First-principles data

* rhombohedral S (R-3): vdW-DF3-opt1 theoretical band gap 1.69 eV; vs experiment: S (Fddd): band gap 2.6 eV (300 K)
* ordered Sn<sub>0.0625</sub>Ge<sub>0.75</sub>Si<sub>0.1875</sub> (P3m1): DFT-PBEsol volume 22.9 Å³ per atom
* Sc4AsP2Te (Cmmm): PET-OMat-S (machine-learned potential) shear modulus (Hill average) 53.49 GPa, Young's modulus (Hill average) 132.5 GPa, Poisson's ratio (Hill average) 0.239, longitudinal speed of sound in a polycrystal 5.944 km/s, transverse speed of sound in a polycrystal 3.482 km/s, elastic Debye temperature 417.2 K
* CaAs2O6 (P-31m): DFT (r2SCAN) mean electronic relative permittivity 3.349, long-wavelength refractive index (mean over directions) 1.830, birefringence (extraordinary less ordinary index) -0.171; vs experiment: refractive index 1.629 (at 589 nm, least principal value)
* La5LuIn2N2 (I4/mmm): hybrid DFT (HSE06) elastic constant C33 138.3 GPa, elastic constant C44 53.93 GPa, Poisson's ratio (Hill average) 0.227, longitudinal speed of sound in a polycrystal 4.419 km/s, transverse speed of sound in a polycrystal 2.628 km/s, elastic Debye temperature 292.4 K
* LaLuCu2O2Te2 (P4mm), on the lattice of LaLuCu2O2Se2: DFT (r2SCAN) lowest optical phonon at the zone centre (negative if imaginary) 56.67 cm⁻¹
* AuMg<sub>2</sub>Ni (P4/mmm): PET-OMat-S (machine-learned potential) lowest optical phonon at the zone centre (negative if imaginary) 71.05 cm⁻¹
* In7NAs6 (R3m): SOGGA theoretical band gap 0.00 eV
* ordered AlAs<sub>0.2</sub>Sb<sub>0.8</sub> (Cm): DFT-PBEsol lowest optical phonon at the zone centre (negative if imaginary) 56.72 cm⁻¹
* BeCu<sub>2</sub>I<sub>4</sub> (I-42m): SCAN theoretical band gap 2.62 eV
* HfPtS2Se2 (P3m1): r2SCAN+D3(BJ) lowest optical phonon at the zone centre (negative if imaginary) 24.70 cm⁻¹
* BeHg<sub>2</sub>MgS<sub>4</sub> (I-42m): DFT-PBEsol elastic Debye temperature 246.4 K
* scheelite-type O<sub>4</sub>VY (I4<sub>1</sub>/a): mBJ theoretical band gap 3.63 eV; vs experiment: O4VY (I41/amd): band gap 3.7 eV (phosphor host, Eu activated)
* Bi<sub>2</sub>Mn<sub>2</sub>Sr (I4/mmm), P = 0.5 GPa: DFT-PBEsol magnetic moment 0.00 μB per atom
* MgSc<sub>2</sub>Se<sub>2</sub>Te<sub>2</sub> (P1): DFT-PBEsol (remark: doubtful) hole mass (harmonic mean over directions) 2.910 m_e
* NbNi3 (Pm-3m): DFT-PBEsol lowest optical phonon at the zone centre (negative if imaginary) 166.3 cm⁻¹
* AgNi<sub>3</sub>Ru<sub>2</sub> (P4/mmm): HSE12s density of states within about 0.2 eV of the Fermi level 0.705 states/eV per atom, shear modulus (Hill average) 87.32 GPa, Young's modulus (Hill average) 229.5 GPa, elastic constant C11 330.8 GPa, elastic constant C12 159.7 GPa, elastic constant C13 156.7 GPa
* AlCNbZr (P-3m1): SevenNet-0 (machine-learned potential) formation energy -0.60 eV per atom
* AgBr<sub>3</sub>Cl<sub>3</sub>Na<sub>2</sub>Tl (P1): PET-OMAD-S (machine-learned potential) volume 26.8 Å³ per atom
* Pd<sub>2</sub>PtSn (P4/mmm): LAK theoretical band gap 0.00 eV
* AlNbO<sub>4</sub> (F-43m): hybrid DFT (HSE06) Poisson's ratio (Hill average) 0.396, longitudinal speed of sound in a polycrystal 7.827 km/s, transverse speed of sound in a polycrystal 3.248 km/s, elastic Debye temperature 382.5 K
* CsF<sub>3</sub>Ta (Pm-3m): GAM formation energy -1.68 eV per atom
* Cs3NbSeTe3 (R3m): r2SCAN+D3(BJ) mean electronic relative permittivity 4.147, long-wavelength refractive index (mean over directions) 2.037
* FLi<sub>4</sub>N (R-3m): DD-RSH-CAM theoretical smallest direct gap 2.790 eV
* KAgZn3SO3 (Cm): DFT (r2SCAN) electron effective mass 0.27 electron masses
* ordered Ge<sub>0.375</sub>Si<sub>0.625</sub> (P-4m2), (110)-plane biaxial strain: +1.2%: PET-OMat-S (machine-learned potential) volume 21.9 Å³ per atom
* OTi<sub>6</sub> (P-31m), uniaxially strained by +1% along [11-20]: CHGNet 0.3.0 (machine-learned potential) lowest optical phonon at the zone centre (negative if imaginary) -126.6 cm⁻¹
* F<sub>4</sub>Ge (I-43m), P = 6 GPa: r2SCAN+D3(BJ) (remark: doubtful) lowest optical phonon at the zone centre (negative if imaginary) 151.9 cm⁻¹
* AlGeO<sub>3</sub> (P-31m), P = 10 GPa: PET-MAD-S 1.6 (machine-learned potential) mean lattice thermal conductivity at 300 K 41.84 W/(m K), lattice thermal conductivity across the c axis at 300 K 51.26 W/(m K), lattice thermal conductivity along the c axis at 300 K 23.01 W/(m K), mean lattice thermal conductivity at 300 K with a single isotope of each element 43.45 W/(m K)
* AlC<sub>2</sub>Hf (P4/mmm): DFT (r2SCAN) lattice constant a 3.200 Å, lattice constant c 4.460 Å, density 8.342 g/cm³, mean distance to the nearest neighbour 2.230 Å
* In2Ga2S3Se (Cm), +1% biaxial strain in the (100) plane: r2SCAN+D3(BJ) longest distance from Ga to its first shell of neighbours 2.620 Å, strain normal to the (100) plane -0.637 %
* GaTa (Cmmm): WC (remark: doubtful) density of states within about 0.2 eV of the Fermi level 0.358 states/eV per atom